[ωB97M-V//r2SCAN+rVV10] amine-functionalized monoclinic HfO₂(001) bearing 3.8 bridging NH₂ and 3.8 bridging OH groups per square nanometer, reaction [C6H6N]* + HfCl4 → Cl* + [C6H6N]HfCl3 at a full inhibitor layer of aniline (bound by aniline + NH2* → C6H6N* + NH3; 3.8 per nm²), supercell area of 1.06 nm² (remark: not checked against measurements; in the adsorbed product the ligand only bridges to the surface; the slab has a lower form): reaction energy (from the separated reactants to the adsorbed products) = -0.86 eV